- BaCa2MgCd5AsP5 [Cm]: r²SCAN electrons' distance to the next band at their edge 0.31 eV, holes' least distance to the next band, among the states near their edge 0.00 eV, hole mass in the lightest direction 0.38 mₑ, hole mass in the heaviest direction 0.77 mₑ, distance from the holes' edge to the other spin's 0.00 eV, holes' distance to the next band at their edge 0.01 eV
- KSbO(OH)4 [P4/m]: r²SCAN electrons' distance to the next band at their edge 2.43 eV, holes' least distance to the next band, among the states near their edge 0.00 eV, hole mass in the lightest direction 2.06 mₑ, hole mass in the heaviest direction 26.87 mₑ, distance from the holes' edge to the other spin's 0.00 eV, holes' distance to the next band at their edge 0.15 eV